Simulation summary

crystal; symmetry; system; method; G0W0 ionization potential of the most stable surface [eV]; electron affinity from one-shot GW [eV]
monoclinic Ga2S3; Cc; (010) surface; band alignment in G0W0 (on r²SCAN's bands); 7.20; 3.82